GaIn₅P₄Sb₂ (space group Cm, #8) / HSE06 (remark: doubtful: it includes the strain energy of another functional's geometry) / energy of mixing from Ga3P2Sb and In3P2Sb in the Cm structure: 6.783 meV/atom